First-principles data

Calculations on the (001) surface of Ta₂Ti₃C₅ [Immm, No. 71] (7.7 Å film) with r²SCAN yield a specific surface energy of 3.53 J/m2.